Simulation summary

When BiCuS2 (Pnma) is calculated with r2SCAN+rVV10, the d_NN(Cu–S) is 2.27 Å and the d_NN(Bi–S) is 2.57 Å.

We ran r2SCAN with HSE06 band edges on a missing O atom in CaSiB2O6 (R-3) (at the defect's most favorable μ limit) and found that its defect formation energy of the +2 charge state for E_F at the valence band edge is -6.04 eV, its defect formation energy of the +1 charge state for E_F at the valence band edge is -1.42 eV, its defect formation energy of the 0 charge state for E_F at the valence band edge is 2.33 eV, its defect formation energy of the -1 charge state for E_F at the valence band edge is 8.80 eV and its defect formation energy of the -2 charge state for E_F at the valence band edge is 16.16 eV.

When a missing Ag atom in AgBi3O10P2 (P1) (reservoirs: phases into which the host would decompose) is calculated with r2SCAN with HSE06 band edges (remark: further charges may be stable), the defect formation energy of the 0 charge state for E_F at the valence band edge is 0.76 eV and the defect formation energy of the -1 charge state for E_F at the valence band edge is 1.93 eV.

When Al2GdSi2 (P-3m1) is calculated with r²SCAN, the d_NN(Al–Si) is 2.50 Å and the d_NN(Gd–Si) is 2.99 Å.

When a missing Sr atom in SrLi4P2 (R-3m) (at the defect's most favorable μ limit) is calculated with r2SCAN with HSE06 band edges (remark: further charges may be stable), the formation energy ΔE_f with the Fermi level at the center of the bandgap is 1.71 eV.

We ran HSE06 on a C dopant on a N site in AlGa3N4 (Pm) (at (0.88, 0, 0.67), Wyckoff 1a) and found that its ε(+/0) − E_v is 0.39 eV, its E_c − ε(+/0) is 3.33 eV, its ε(0/-) − E_v is 1.06 eV and its E_c − ε(0/-) is 2.65 eV.

We ran HSE06 on the (001) surface of TiZr3Ba4O12 (P4/mmm) (BaO-terminated, with TiO2 beneath, from the bulk band edges) and found that its electron affinity (EA) is 0.8 eV.

We ran r²SCAN on the (111) surface of SrNi2P4 (Fddd) (ending in Sr over 2 P) and found that its scalar surface stress ½ Tr f (positive if tensile) is 0.4 N/m.